DFT results

When LiLaMg2 (space group Cmcm) is calculated with r2SCAN meta-GGA, the clean-limit coherence length (r2SCAN) is 591 nm, the defect-free London length λL with the r2SCAN functional is 93 nm, the electron–phonon coupling constant times mean square phonon energy is 127 meV² and the logarithmic average phonon frequency ω_log in r2SCAN is 9.8 meV.